Computed values

Task: estimate the HSE06 result for a (11-20) slab of LuCuSi (P63/mmc) (8.1 Å thick) (remark: doubtful).
Answer: density of states N(E) averaged over approximately E_F ± 0.2 eV 0.155 states/eV per atom

Q: What does HSE06 give for a (110) slab of Nb5Cu (P4/mmm) (4.7 Å thick)?
A: The density of states N(E) averaged over approximately E_F ± 0.2 eV is 0.949 states/eV per atom.

Task: estimate the HISS result for a (100) slab of YPt3As (I4mm) (4.0 Å thick) (remark: doubtful).
Answer: density of states N(E) averaged over approximately E_F ± 0.2 eV 0.490 states/eV per atom

Q: What does LDA give for a (10-11) slab of Fe2Co3 (R-3m) (8.5 Å thick) (remark: not the ground state)?
A: The density of states N(E) averaged over approximately E_F ± 0.2 eV is 1.236 states/eV per atom, the spin polarization near the Fermi level is -44.47 % and the maximum atom-resolved spin moment is 2.890 μ_B.

Q: What does r²SCAN give for a (100) slab of LaScP (I4/mmm) (4.2 Å thick)?
A: The density of states N(E) averaged over approximately E_F ± 0.2 eV is 1.419 states/eV per atom.

Task: estimate the PBEsol result for the (11-20) surface of Hf2AsP (P63/mmc) (5.5 Å film).
Answer: density of states N(E) averaged over approximately E_F ± 0.2 eV 0.409 states/eV per atom

Task: estimate the HSE12s result for Pd2NiAu (R-3m).
Answer: density of states N(E) averaged over approximately E_F ± 0.2 eV 0.252 states/eV per atom, spin polarization near the Fermi level -12.56 % and maximum atom-resolved spin moment 1.581 μ_B

Task: estimate the MS-PBEl result for CsLiHgF6 (P312).
Answer: density of states N(E) averaged over approximately E_F ± 0.2 eV 1.101 states/eV per atom

Task: estimate the LDA result for a (110) slab of Sr3Ca4Zn (P4/mmm) (5.5 Å thick).
Answer: density of states N(E) averaged over approximately E_F ± 0.2 eV 1.083 states/eV per atom

Task: estimate the LDA result for a film with its surfaces parallel to the (10-10) planes of MgAl2B6 (approximately 14 Å in thickness, {11-20}-oriented in the parent hexagonal frame, indium in place of the outermost aluminum).
Answer: density of states N(E) averaged over approximately E_F ± 0.2 eV 0.172 states/eV per atom

Q: What does r2SCAN+SOC give for TaNbW6 (Imm2)?
A: The density of states N(E) averaged over approximately E_F ± 0.2 eV is 0.340 states/eV per atom.

Task: estimate the AM05 result for the (010) surface of MgLa2Co2 (Immm) (5.7 Å film).
Answer: density of states N(E) averaged over approximately E_F ± 0.2 eV 0.806 states/eV per atom

Task: estimate the PBEsol result for a (311) slab of samarium dihydride (Fm-3m) (8.2 Å thick).
Answer: density of states N(E) averaged over approximately E_F ± 0.2 eV 2.763 states/eV per atom, spin polarization near the Fermi level 97.15 % and maximum atom-resolved spin moment 5.409 μ_B

Q: What does r²SCAN give for a (010) slab of Zr3TiVN5 (Imm2) (4.4 Å thick) (remark: not the ground state)?
A: The density of states N(E) averaged over approximately E_F ± 0.2 eV is 0.531 states/eV per atom, the spin polarization near the Fermi level is 14.86 % and the maximum atom-resolved spin moment is 1.873 μ_B.

Task: estimate the PBEsol result for a (100) slab of TaWN (P4/nmm) (4.6 Å thick).
Answer: density of states N(E) averaged over approximately E_F ± 0.2 eV 0.652 states/eV per atom

Task: estimate the LDA result for a film with its surfaces parallel to the (10-11) planes of MgSnP (roughly 8 angstroms thick, using the ordered phase's crystallographic axes, outermost tin atoms replaced by lead).
Answer: density of states N(E) averaged over approximately E_F ± 0.2 eV 0.498 states/eV per atom

Task: estimate the HSE06 result for the (001) surface of Pd2Cu (I4/mmm) (11.0 Å film) (remark: doubtful).
Answer: density of states N(E) averaged over approximately E_F ± 0.2 eV 0.435 states/eV per atom

Q: What does HSE12s give for the (11-20) surface of TiAgIn (P63/mmc) (4.6 Å film)?
A: The density of states N(E) averaged over approximately E_F ± 0.2 eV is 0.715 states/eV per atom.

Q: What does HSEsol give for a (101) slab of Nb5CrMn4 (P4/mmm) (11.9 Å thick)?
A: The density of states N(E) averaged over approximately E_F ± 0.2 eV is 0.397 states/eV per atom, the spin polarization near the Fermi level is -6.52 % and the maximum atom-resolved spin moment is 4.301 μ_B.

Task: estimate the optPBE-vdW result for a (100) slab of CeCuOTe (P4/nmm) (12.1 Å thick).
Answer: density of states N(E) averaged over approximately E_F ± 0.2 eV 1.398 states/eV per atom, spin polarization near the Fermi level 97.75 % and maximum atom-resolved spin moment 0.913 μ_B

Q: What does r²SCAN give for the (110) surface of Nb4VC5 (C2/m) (5.9 Å film)?
A: The density of states N(E) averaged over approximately E_F ± 0.2 eV is 0.493 states/eV per atom.

Task: estimate the r²SCAN result for the (100) surface of Ni3Si (I4/mmm) (8.7 Å film).
Answer: density of states N(E) averaged over approximately E_F ± 0.2 eV 1.048 states/eV per atom

Q: What does rVV10 give for a two-dimensional structure of Hf2VS4Se2 (C2/m) (thickness of 2 layers)?
A: The density of states N(E) averaged over approximately E_F ± 0.2 eV is 0.475 states/eV per atom, the spin polarization near the Fermi level is 89.95 % and the maximum atom-resolved spin moment is 1.106 μ_B.

Q: What does HSE06 give for CrCo2 (Cmcm)?
A: The density of states N(E) averaged over approximately E_F ± 0.2 eV is 0.629 states/eV per atom.

Task: estimate the r2SCAN+rVV10 result for a (11-20) slab of V3CoNi2Si3 (P3m1) (3.7 Å thick) (remark: doubtful: the run may have ended in a false, metastable or unconverged electronic or spin state).
Answer: density of states N(E) averaged over approximately E_F ± 0.2 eV 0.653 states/eV per atom, spin polarization near the Fermi level 37.87 % and maximum atom-resolved spin moment 2.196 μ_B

Task: estimate the PBEsol result for a (110) slab of NbW4 (C2/m) (12.7 Å thick).
Answer: density of states N(E) averaged over approximately E_F ± 0.2 eV 0.648 states/eV per atom

Task: estimate the PBEsol result for a (110) slab of Ti2InAl (P4/mmm) (6.1 Å thick).
Answer: density of states N(E) averaged over approximately E_F ± 0.2 eV 1.266 states/eV per atom

Task: estimate the PBEsol result for a (10-10) slab of V2CrB6 (P6/mmm) (13.3 Å thick).
Answer: density of states N(E) averaged over approximately E_F ± 0.2 eV 0.506 states/eV per atom, spin polarization near the Fermi level 4.92 % and maximum atom-resolved spin moment 1.070 μ_B

Task: estimate the r2SCAN+rVV10 result for Ta4Mo (R-3m).
Answer: density of states N(E) averaged over approximately E_F ± 0.2 eV 1.038 states/eV per atom

Q: What does r²SCAN give for a (10-10) film of VNi3 (about 8 Å thick, with Pd for the outermost Ni)?
A: The density of states N(E) averaged over approximately E_F ± 0.2 eV is 0.736 states/eV per atom.

Task: estimate the PBEsol result for a (100) slab of CoNi2Au3Sn6 (C2/m) (12.7 Å thick).
Answer: density of states N(E) averaged over approximately E_F ± 0.2 eV 0.606 states/eV per atom

Q: What does LDA give for a (10-10) slab of Ti6In2O (P-3m1) (15.2 Å thick)?
A: The density of states N(E) averaged over approximately E_F ± 0.2 eV is 1.268 states/eV per atom.